## Co4PdAl5 [P4/mmm]
PBEsol results
unit-cell edge length a: 2.808 Å
c: 15.00 Å
mass density: 6.698 g/cm^3
mean nearest-neighbour distance: 2.469 Å
closest atom–atom distance: 2.441 Å

## K2LiBO3 [C2], H_{i}⁰ center, 28 atoms per supercell
optB86b-vdW results
theoretical widest gap in the density of states around E_F: 2.753 eV
theoretical energy gap between occupied and unoccupied states: 0.236 eV

## Ta4Ru5Zn [P4/mmm], V_{Zn}⁰ center, 40-atom cell, μ_i = μ_i(pure element)
r²SCAN+SOC results
remark: doubtful: it includes the strain energy of another functional's geometry
formation enthalpy: 1.9 eV

## Ni4PdAl3 [P4/mmm]
PBEsol+DMFT results
theoretical energy band gap: 0.0 eV